{"formula": "reaction N2H4* → 2 NH2* on Ru(10-15) precovered with 0.6 cymene per nm²", "case": "1.69 nm² cell, cymene: p-cymene", "xc": "RPBE//rev-vdW-DF2", "remark": "not checked against measurements; the search may have missed a lower arrangement of the layer", "ΔE_rxn (species adsorbed separately) [eV]": -2.50}
{"formula": "In-Ga-Zn oxide (amorphous, 2:3:1 metal atomic ratio)", "case": "O atom (bonded to 1 Ga and 3 Zn; 3.09 Å from the defect) at an O vacancy (charge 0; the missing O was bonded to 1 In and 2 Ga; nearest metals In at 1.3 Å, Ga at 1.8 Å, Ga at 2.4 Å, In at 3.3 Å and Zn at 3.5 Å)", "xc": "r2SCAN", "remark": "not checked against measurements; a learned potential made the glass; with the core hole its sign may differ", "O 1s binding energy shift in the initial-state approximation, relative to the O mean in the pristine film [eV]": 0.30, "O 1s binding energy shift without final-state effects, relative to the same atom in the absence of the defect [eV]": -0.06}
{"formula": "ferroelectric orthorhombic (Pca2_1) ZrO2(111) sandwiched between short-circuited V(111) electrodes", "case": "6 cation planes thick, bcc V strained to fit the film, abrupt single-domain model, polarization counted from cubic fluorite, at the interface that the polarization points toward", "xc": "r²SCAN+rVV10", "remark": "not checked against measurements; an electrode reconstructed", "distance between the film's outermost cation plane and the first electrode plane [Å]": 2.31, "out-of-plane buckling of the electrode's atomic layer adjacent to the film [Å]": 0.37, "Bader charge summed over the near half of the electrode, per interface area [e/nm²]": 1.51, "mean Bader charge q_Bader of the film's outermost O [e]": -1.37, "largest outward offset of the film's O from its terminal cation layer [Å]": 1.08}
{"formula": "rutile TiO2", "case": "F_O-F_O, charge 0, spin 1, about C2 symmetry, nucleus: O with 3 Ti at 1.86 to 2.03 Å, 2.03 Å from the atom with the most spin, mean of 2 alike", "xc": "DD-PBE0 on HSE06 geometries", "remark": "the sign means little, as η is near 1", "¹⁷O CQ [MHz]": -1.21}
{"formula": "transformation of HF plus Hf(OH)(OSiH3)3 into SiH3(OH) plus HfF(OH)(OSiH3)2 under aqueous conditions", "case": "purely implicit solvation in pure water, undissociated molecules at 1 M", "xc": "LC-ωPBE-D3(BJ)/SMD//B3LYP-D4", "remark": "checked against only a few measurements; the continuum hydrates HF too weakly", "ΔG of reaction (25 °C) [kJ mol⁻¹]": -36.6}
{"formula": "Ir(111) (clean surface)", "case": "ordered monolayer of the thiol C11H24S (R-SH → RS* + ½ H2, R = undecyl), coverage 4.49 molecules nm⁻², 2 per surface cell", "xc": "rev-vdW-DF2", "no. of gauche bonds in tails [per cell]": 0, "average number of molecule–surface bonds [per molecule]": 2.5, "mean bond length between adsorbate S and surface Ir [Å]": 2.46}
{"formula": "(001)-oriented polar orthorhombic Hf0.5Zr0.5O2 (space group Pca2_1) between short-circuited oxygen-terminated IrO2(100) electrodes", "case": "10 cation planes thick, ordered alloy, rutile IrO2 strained to fit the film, abrupt single-domain model, polarization counted from cubic fluorite", "xc": "PBEsol with a finer k-mesh on r²SCAN+rVV10 geometries", "remark": "the same calculation in r2SCAN+rVV10 missed its lab check; includes any change in the interface's bonding", "ferroelectric modulation of the electron barrier height (polarisation away from minus towards the electrode) [eV]": 1.87}
{"formula": "hydrogenated amorphous silicon carbide (a-SiC:H, 42 at.% H, Si40C44H60 cell)", "case": "reaction Si-C + HCl → Si-Cl + H-C of one molecule with one Si-C bond, one 1.9 Å bond, chosen for its low-lying saddle point, between the attacked Si (bonded to 4 C) and the leaving C (bonded to 4 Si, at 84°, 104° and 136° to the bond)", "xc": "transition-state theory on r²SCAN+rVV10", "remark": "not checked against measurements; the glass is a bond-switching model; the highest of 2 saddles; rough, as the saddle's unstable mode wasn't resolved; no tunnelling or back reaction", "base-10 logarithm of the ZPE-inclusive rate prefactor in s⁻¹ at 900 °C": 12.2}
{"formula": "surface decomposition of CH3CC* to CH2CC* + H* on the Al termination of Ni2Al3(10-11)", "xc": "RPBE//rev-vdW-DF2", "reaction barrier measured from the adsorbed reactant [eV]": 1.22}
{"formula": "cation–anion codoped Pca2₁ Hf0.5Zr0.5O2 (La on 6.25% of cation sites, H on 3.12% of anion sites)", "case": "σ = 0, Hf15Zr15La2O62H2 SQS (one configuration), lowest path found for P reversal of 32 f.u., no constraint on the path", "xc": "HSE06 on r²SCAN+rVV10 geometries", "remark": "not checked against measurements", "ferroelectric switching energy barrier [meV per formula unit]": 49.8}
{"formula": "cubic Y2O3", "case": "Ge_Y center, Y site, CN = 6 (O), d_avg = 2.28 Å, M = 0 μB (q = -1), 1 μB (q = -2), metastable at q = -1", "xc": "HSE06", "(−/2−) defect level above the top of the valence band [eV]": 4.95, "(−/2−) defect level below the bottom of the conduction band [eV]": 0.71}
{"formula": "zircon-type ZrSiO4", "case": "Al_Si-Al_Si, charge -1, spin 1/2, about Cs symmetry, nucleus: Zr with 8 O at 2.08 to 2.32 Å, 2.22 Å from the atom with the most spin", "xc": "HSE06", "remark": "this charge is never the stable one; the isotropic part lacks core polarization", "axial hyperfine parameter b of ⁹¹Zr (defined by A∥ = a + 2b) [MHz]": 0.55}